NaScSSe in R3m was studied in GGA-PBEsol, where its atomic volume equals 23.4 Å3/atom. Within r²SCAN, AlZn2NaSe3S in Cm is found to have a density of 3.961 g cm⁻³, a mean NN distance of 2.383 Å, an a of 8.433 Å, a b lattice parameter of 8.291 Å, a c-axis length of 6.776 Å and a β (conventional cell) of 127.3 °. Within HSE, Ti3C2N in I4/mmm is found to have a formation enthalpy of -1.34 eV/atom. ZnCu2SiSe2Te2 in Fmm2 was studied in mTASK, where its electron band mass equals 0.26 m_0. InTl2K3I6 in Cm was studied in GGA-PBEsol, where its formation enthalpy equals -1.13 eV/atom. Within r²SCAN, CdHgSTe in R3m (-3.6% biaxial strain in the (10-10) plane, other dimensions held) (remark: without LO-TO splitting) is found to have a highest-frequency Γ mode without LO–TO splitting of 303 cm⁻¹. Within r²SCAN, Ti2CO in R3m is found to have a minimum optical phonon frequency ω_min at the Γ point (imaginary modes negative) of 232.1 cm⁻¹. Within r²SCAN, Ga3Y6In2Si in I4mm is found to have a density of electronic states g(E) within roughly 0.4 eV on either side of the Fermi level of 0.622 states/eV per atom.